Calculated properties

crystal & symmetry & case & theory & frequency below which heat is carried in 100 nm grains (50%) [cm-1] & frequency below which heat is carried in 100 nm grains (90%) [cm-1] \\
\hline
orthorhombic Al2GeO4 & Ama2 & at T = 600 K & r²SCAN & 80 & 314 \\